Computed values

DFT-PBEsol predicts that Gd,Ge-codoped polar orthorhombic (Pca2_1) ZrO₂ with Gd on 6.25% and Ge on 3.12% of the cation sites and compensating vacancies on 1.56% of the O sites (no applied stress, one SQS realization with cell contents Zr₂₉Gd₂GeO₆₃) (remark: not checked against measurements) has a direction-averaged optical permittivity of 5.40.
DFT (r2SCAN) gives manganese substituting for aluminum (Mn_Al) in tetragonal CuAl₂ (space group I4/mcm) (Δμ_i ≤ 0 and vacancy E_f ≥ 0 as the only bounds on the rich limits, no limits from other compounds) (remark: not checked against measurements) a dissolution energy of Mn from bulk Mn (Cu-rich) of -0.14 eV and a dissolution energy of Mn from bulk Mn (Al-rich) of 0.10 eV.
scalar-relativistic MP2 gives an isolated pair of neutral He and Nb atoms (lowest electronic state found, relative to the separate atoms) (remark: not checked against measurements) a V(r = 2.2 Å) of 0.105 eV.
ωB97M-V//r2SCAN+rVV10 gives WF6 adsorbed on hydroxylated monoclinic HfO2(001), with 7.6 bridging OH per nm² (coverage 0.95 per nm², intact) (remark: not checked against measurements) an adsorption energy, defined as E(adsorbate/surface) − E(surface) − E(free adsorbate) of -1.65 eV.
DFT (LDA) gives (Zn, Sn)-codoped w-AlN with Zn on 8.33% and Sn on 8.33% of cation sites (stress-free, Al₄₀Zn₄Sn₄N₄₈ SQS supercell, one configuration, monodomain) (remark: the same calculation in r2SCAN+rVV10 missed its lab check) a piezoelectric charge constant d33 of 6.7 pm/V, a piezoelectric charge constant d31 of -2.9 pm/V, a piezoelectric charge constant d15 of -4.0 pm/V and a film piezoelectric modulus d33,f under substrate clamping, along c of 4.87 pm/V.
r2SCAN-D4//ωB97X-D3(BJ) gives PtCl₄ → PtCl₃ + Cl (gas phase) (remark: not checked against measurements) a bond dissociation energy D_0 of 2.25 eV.
DFT-PBEsol predicts that tetragonal (P42/nmc) ZrO2 with Gd on 6.25% of the cation sites and compensating vacancies on 1.56% of the O sites (clamped to the polar phase's (001) plane at +3% biaxial strain, in its own lowest orientation, one quasi-random Zr30Gd2O63 cell) (remark: not checked against measurements; the tetragonal cell is distorted, and is tetragonal only on average) has a direction-averaged optical permittivity of 5.23.
r2SCAN+rVV10 predicts that the reaction H* + H* → H2(g) (recombinative desorption) at two neighbouring rebonded atoms at a step's foot (Si-H and Si-H) on hydrogen-covered silicon (001)-2×1 surface containing rebonded SB steps (4.73 nm² surface cell) (remark: this method missed its lab check on barriers) has an E_a of 2.35 eV, a reverse activation energy from the adsorbed products of 0.07 eV and an overall kinetic barrier for reaction and desorption (largest cumulative climb between any state and a later one) of 2.35 eV.
rev-vdW-DF2 predicts that the reaction Ru(acac)* → Ru* + acac* on Ru(10-11) (acac: acetylacetonate) (remark: this method puts whole depositions too far uphill; close to its periodic image, so may depend on the cell's size) has a ΔE_rxn (species adsorbed separately) of -0.29 eV.
r2SCAN+rVV10 gives the reaction Si-N + HBr → Si-Br + H-N of one molecule with one Si-N bond in amorphous Si2N2O (at one 1.75 Å bond picked as typical, with the attacked Si bonded to 2 O and 2 N, and the leaving N to 3 Si at angles of 131° and 132° to the bond) (remark: barely checked against measurements; a learned potential made the glass; probably about 0.2 eV too low, to judge by coupled cluster on molecules) a transition-state energy relative to the gas-phase molecule and pristine glass of 2.95 eV and a ΔE‡ relative to the molecule's lowest minimum beside the bond of 1.51 eV.
DFT (LDA) predicts that Sr-doped polar orthorhombic Hf₀.₅Zr₀.₅O₂ (Pca2₁) with Sr on 9.38% of cation sites and charge-compensating vacancies on 4.69% of O sites (zero stress, single Zr₁₅Hf₁₄Sr₃O₆₁ SQS, single domain, axis 1 ∥ long axis, axis 3 ∥ P (fluorite reference)) (remark: not checked against measurements) has a C44 of 70 GPa, a C55 of 61 GPa and a C66 of 85 GPa.
ωB97M-V//ωB97X-D3(BJ) gives the gas-phase reaction Hf(CH3O)(MeCp)2(CH3) + Si(NH2)4 → Hf(MeCp)2(CH3)(NH2) + Si(NH2)3(OCH3) (second reactant: a molecular model of an amino group; surface modeled: silicon nitride) (remark: not checked against measurements) a Δ_rH(298 K) of 17.1 kJ mol⁻¹, a reaction free energy ΔG at 100 °C and 1 bar of 7.9 kJ mol⁻¹, a reaction free energy ΔG at 200 °C and 1 bar of 5.3 kJ mol⁻¹, a reaction free energy ΔG at 300 °C and 1 bar of 2.7 kJ mol⁻¹ and a reaction free energy ΔG at 400 °C and 1 bar of 0.0 kJ mol⁻¹.